{"formula": "RbK2O3N", "sg": "I4cm, No. 108", "xc": "HSE06", "calculated energy gap [eV]": 1.2}